Calculated properties

At the r2SCAN+rVV10 level, the reaction Ni(THF)2* + 2 Cl* → Ni vacancy + NiCl2(THF)2(g) at a top Ni atom (originally bonded to 5 Cl) on NiCl2(10-14) slab (surface area of 1.44 nm² per cell) (remark: not checked against measurements) shows a desorption energy of the etch product of 2.50 eV. According to ωB97M-V//ωB97X-D3(BJ), dissociative electron capture by gaseous ZrOBr2 to give ZrOBr⁻ and atomic bromine (remark: not checked against measurements; spin-contaminated) has a thermochemical threshold energy at 0 K of 2.81 eV. According to r2SCAN meta-GGA, a Zn atom (bonded to 5 O; 3.21 Å from the defect) at an O vacancy holding one H (charge -1; as H on metal; the missing O was bonded to 1 Ga and 2 Zn; nearest metals Zn at 1.3 Å, Zn at 1.6 Å, Ga at 1.7 Å, In at 3.1 Å and Zn at 3.5 Å) in amorphous InGaZnO4 of low density (5.24 g/cm³) (remark: such values missed their lab check; a learned potential made the glass; metals trap two of the electrons, and in HSE06 such forms are almost never as stable as charge +1) has a quadrupole coupling C_Q of ⁶⁷Zn of -11.7 MHz and a field-gradient asymmetry η of 0.28. According to r2SCAN meta-GGA, an O atom (bonded to 1 In, 1 Ga and 1 Zn; 2.72 Å from the defect) at interstitial H (charge -1; as a hydroxyl; nearest metals Ga at 2.3 Å, In at 2.4 Å, In at 2.4 Å, Zn at 2.5 Å and Ga at 2.5 Å) in a-In–Ga–Zn–O with cation ratio In:Ga:Zn = 2:2:1 (remark: not checked against measurements; a learned potential made the glass; it may ionize in a larger cell; metals trap two of the electrons, and in HSE06 such forms are almost never as stable as charge +1; without the cell's charged background, about 0.2 eV higher per unit of positive charge; with the core hole its sign may differ) has an initial-state O 1s binding-energy shift (relative to its element's mean in the defect-free film) of -0.24 eV and an initial-state O 1s binding-energy shift (relative to the same atom without the defect) of -0.03 eV. At the r2SCAN+rVV10 on rescaled rev-vdW-DF2 geometries level, Zn in place of one Si atom 3.0 Å below the Co/Si-terminated CoSi(100) surface (remark: the same calculation in rev-vdW-DF2 missed its lab check on pure metals; the slab may have a lower magnetic state) shows a segregation energy (from the like site 4.4 Å deep, negative if this site is favored) of 0.03 eV. According to B3LYP-D4/C-PCM with no outer waters, [Ru(C6H6NO6)(H2O)2](aq) (octahedral, doublet, ligand bound by 1 amine N and 3 carboxyl O; ligand, in any protonation state: nitrilotriacetate) has a shortest bond length from Ru to the ligand's carboxyl O of 1.973 Å, a longest bond length from Ru to the ligand's carboxyl O of 2.031 Å, a bond length from Ru to the ligand's amine N of 2.048 Å, a shortest bond length from Ru to water of 2.117 Å and a longest bond length from Ru to water of 2.161 Å. According to harmonic transition-state theory on optB88-vdW//rev-vdW-DF2, the surface reaction CH2CH2OH* + O* ⟶ CHCH2OH* + OH* on the Ru(0001) slab (remark: the same calculation in rev-vdW-DF2 missed its lab check on barriers) has a log10 of the forward rate constant in s⁻¹ (200 °C, per site at unit coverages) of -1.2, a log10 of the forward rate constant in s⁻¹ (300 °C, per site at unit coverages) of 1.4, a log10 of the forward rate constant in s⁻¹ (400 °C, per site at unit coverages) of 3.2 and a log10 of the backward rate constant in s⁻¹ (300 °C, per site at unit coverages) of 4.9. At the r2SCAN+rVV10 level, the reaction Ga (second layer) + Si (top layer) → Ga (top layer) + Si (second layer) (direct exchange between the top two layers; the two bonded atoms swap places directly, with no adatom or vacancy to help) on adsorbate-free Si(001)-(2×1) strained biaxially by +3.0% in the surface plane (A = 2.51 nm² per surface cell) (remark: not checked against measurements; a bare dimer is flat rather than buckled in some state; a structure isn't fully relaxed; its electronic state is in doubt; on this stretched face a flat dimer may be lower; other bonds change too) shows an activation barrier of 1.71 eV and a reverse barrier of 2.25 eV. According to r2SCAN ΔSCF, a H(i) center in HfSiO4 [#141] (charge -1, atom: Hf with 8 O at 2.11 to 2.28 Å, 4.1 Å from the defect) (remark: such values missed their lab check, which had only other elements; the frozen core may make Hf's shifts 10 to 20% too large) has a core-level Hf 4f binding-energy shift (relative to the perfect crystal) of -0.55 eV, an initial-state part of the Hf 4f shift (relative to the perfect crystal) of -0.53 eV and a final-state (screening) part of the Hf 4f shift (relative to the perfect crystal) of -0.02 eV. At the CCSD(T)//ωB97X-D3(BJ) level, gaseous MgBr(OH) (name: bromo(hydroxo)magnesium) (remark: not checked against measurements) shows a vertical ionization energy of 10.82 eV, an adiabatic ionization energy of 10.54 eV, a vertical electron affinity of 0.25 eV, an adiabatic electron affinity of 0.71 eV and an anion vertical detachment energy of 1.60 eV. At the ωB97M-V//ωB97X-D3(BJ) level, the gas-phase ion-pair formation e⁻ + YCp2 → YCp⁺ + Cp⁻ + e⁻ (remark: not checked against measurements) shows a thermochemical threshold energy at 0 K of 7.87 eV. At the HSE06 hybrid DFT level, an O vacancy with added 2 H near the interface of orthorhombic Hf0.5Zr0.5O2(100) on amorphous SiO2 (0.7 Å from interface 1, on the orthorhombic Hf0.5Zr0.5O2 side) (remark: one site in one model; shallow levels aren't counted; the passivant doesn't stay bonded at the defect; its depth differs with its charge) shows a stable charge with the Fermi level at the VBM of orthorhombic Hf0.5Zr0.5O2 of 4 e and a stable charge with the Fermi level at the CBM of orthorhombic Hf0.5Zr0.5O2 of 0.00 e.